DFT results

C₁₃H₁₆N₂S [P1̄] was studied in r2SCAN+rVV10, where its average C Bader charge equals 0.13 e, its average H Bader charge equals 0.07 e, its average N Bader charge equals -1.30 e and its average S Bader charge equals -0.11 e.
Ti₄NbFe₅ [P4/mmm] was studied in r2SCAN, where its average Ti Bader charge equals 1.29 e, its average Nb Bader charge equals 0.77 e and its average Fe Bader charge equals -1.18 e.
MnO₂ [P4₂/m] was studied in r2SCAN+U, where its average Mn Bader charge equals 2.02 e and its average O Bader charge equals -1.01 e.
TiAs₂ [C2/m] was studied in r2SCAN, where its average Ti Bader charge equals 1.42 e and its average As Bader charge equals -0.71 e.
TaMnRuAl [P4mm] was studied in r2SCAN, where its average Ta Bader charge equals 0.91 e, its average Mn Bader charge equals -0.48 e, its average Ru Bader charge equals -1.79 e and its average Al Bader charge equals 1.36 e.
TiPd₄Au₂ [C2/m] was studied in r2SCAN, where its average Ti Bader charge equals 1.61 e, its average Pd Bader charge equals -0.27 e and its average Au Bader charge equals -0.26 e.
VFe₄Pd [F4̄3m] was studied in r2SCAN, where its average V Bader charge equals 1.03 e, its average Fe Bader charge equals -0.07 e and its average Pd Bader charge equals -0.74 e.
Cu₂PtF₆ [C2/c] was studied in r2SCAN+U+rVV10, where its average Cu Bader charge equals 1.36 e, its average Pt Bader charge equals 1.23 e and its average F Bader charge equals -0.66 e.
SrSnBr4 [C2/m] was studied in r2SCAN+rVV10, where its average Sr Bader charge equals 1.58 e, its average Sn Bader charge equals 1.19 e and its average Br Bader charge equals -0.69 e.
CsHI6 [P-1] was studied in r2SCAN+rVV10, where its average Cs Bader charge equals 0.83 e, its average H Bader charge equals 0.11 e and its average I Bader charge equals -0.16 e.
Within r2SCAN, EuCuP [P6₃/mmc] is found to have an average Eu Bader charge of 1.38 e, an average Cu Bader charge of -0.11 e and an average P Bader charge of -1.27 e.
Within r2SCAN, La₂PdGa₂ [C2/m] is found to have an average La Bader charge of 1.41 e, an average Pd Bader charge of -1.14 e and an average Ga Bader charge of -0.84 e.
Within r2SCAN, Au₈Ga₂Si [C2/m] is found to have an average Au Bader charge of -0.33 e, an average Ga Bader charge of 0.78 e and an average Si Bader charge of 1.10 e.
Au₂Zn₈Sn [C2/m] was studied in r2SCAN, where its average Au Bader charge equals -0.87 e, its average Zn Bader charge equals 0.17 e and its average Sn Bader charge equals 0.41 e.
AlSiO₃ [P3̄1m] was studied in r2SCAN, where its average Al Bader charge equals 2.60 e, its average Si Bader charge equals 2.50 e and its average O Bader charge equals -1.70 e.
Within r2SCAN, Au2AgIn [I-4m2] is found to have an average Au Bader charge of -0.45 e, an average Ag Bader charge of 0.10 e and an average In Bader charge of 0.80 e.